Simulation summary

| Formula | Symmetry | System | Theory | Result |
|---|---|---|---|---|
| t-selenium | - | - | DD-r2SCANH with spin-orbit coupling | excess of the least direct gap over the band gap by DD-r2SCANH 0.09 eV |
| SeO2 | Pbcm | - | DD-RSH-CAM with spin-orbit coupling | calculated excess of the least direct gap over the band gap by DD-RSH-CAM 0.49 eV |
| Sr2Zr7O16 | R-3 | - | DFT-r2SCAN | formation energy -3.70 eV per atom |
| Y<sub>2</sub>C<sub>2</sub>Te | C2/m, monoclinic | (1 0 0) surface plane | r2SCAN+rVV10 | work function 3.44 eV |
| AgRhS<sub>2</sub> | R3m, rhombohedral | - | r2SCAN+rVV10 | magnetic moment 0.00 μB per atom |
| ScZr<sub>3</sub>C<sub>4</sub> | Pm-3m, cubic | (1 0 0) surface plane | DFT-r2SCAN | adsorption energy of whole NH3 in r2SCAN -0.84 eV |
| Ca2CuMoO6 | P-1 | - | r2SCAN+U | volume 11.6 Å³ per atom |
| KCa<sub>2</sub>Y<sub>2</sub>Mg<sub>2</sub>Co<sub>6</sub>Si<sub>6</sub> | I4/mmm, tetragonal | - | r2SCAN+rVV10 | density 4.05 g/cm³; energy above competing phases 47 meV/atom; cohesive energy 4.55 eV/atom; states at Fermi level 0.47 per eV per atom |